| Compound | System | Method | Remark | Result |
|---|---|---|---|---|
| indium gallium oxide (amorphous, 1 In per 5 Ga) | O atom (bonded to 3 Ga at 1.85 to 1.93 Å) (the higher in coupling of 2 such), defect-free, melt-quenched sample 8 | LAK on r2SCAN geometries | such values missed their lab check; a learned potential made the glass | nuclear quadrupole coupling constant C_Q of ¹⁷O 5.48 MHz |
| In-Ga-Zn oxide (amorphous, 1:4:1 metal atomic ratio) | O atom (bonded to 3 Ga; 3.00 Å from the defect) at an O vacancy (charge +2; the missing O was bonded to 2 In and 1 Ga; nearest metals In at 2.3 Å, Ga at 2.7 Å, In at 2.8 Å, Ga at 3.1 Å and Ga at 3.3 Å) | r²SCAN | such values missed their lab check; a learned potential made the glass | nuclear quadrupole coupling constant C_Q of ¹⁷O 6.15 MHz; asymmetry parameter of the nuclear quadrupole interaction 0.37 |